Q: What does hybrid DFT (HSE06) give for Ca12V7WO32 (space group P1)?
A: The calculated bandgap energy is 2.15 eV.

Q: What does DFT (r2SCAN) give for Li2GeOS2 (space group Cmc2_1)?
A: The calculated bandgap energy is 3.35 eV.